DFT results

compound, case, method, remark, result
clean (0001) surface of ruthenium, "reaction SiMe3(NHSiMe3) → C6H18NSi2* + H* (by C-H scission; SiMe3(NHSiMe3) = hexamethyldisilazane), 1.01 nm² cell", r²SCAN+rVV10, not checked against measurements, "E(adsorbed products) − E(separated reactants), with the surface annealed -2.06 eV"
elementary step Ti(NH)Br3* → TiNBr3* + H* at the N/Ti-terminated (100) surface of TiN, -, RPBE//rev-vdW-DF2, this method puts whole depositions too far uphill, Δ_rE for separately adsorbed species 0.94 eV
"on Ir(211), the step BH2OC(CH3)(CHC(CH3)(O))(a) → acac(a) + BH2(a)", acac: acetylacetonate, r²SCAN+rVV10//rev-vdW-DF2, not checked against measurements; a bond is so stretched that an adsorbate may be little more than its pieces, Δ_rE for separately adsorbed species -0.28 eV
silicon-rich hydrogenated amorphous silicon nitride (SiN:H) with 13% H (modelled as Si52N56H16), "reaction Si-N + HF → Si-F + H-N of one molecule with one Si-N bond, at one 1.71 Å bond picked as typical, with the attacked Si bonded to 1 H and 3 N, and the leaving N to 3 Si at angles of 115° and 118° to the bond", PBE0-D3(BJ) on r²SCAN+rVV10 geometries, the same calculation in r2SCAN+rVV10 missed its lab check on reaction energies; the glass is a bond-switching model; the attacked bond doesn't fully break, overall reaction energy from the free gas molecule and guest-free glass to the product (negative if downhill) 0.87 eV